Calculated properties

L12 Ni₃Ge, at 8 GPa / DFT (r2SCAN) (remark: without LO-TO splitting) / ω_max(Γ) 320 1/cm
NaGaTe₂ [I4̄2d] / DFT-PBEsol (remark: without LO-TO splitting) / ω_max(Γ) 213 1/cm